First-principles data

According to PBE0, GaIn6P7 [R3m] (-2.4% biaxial strain in the (0001) plane) has a theoretical electronic band gap of 2.09 eV.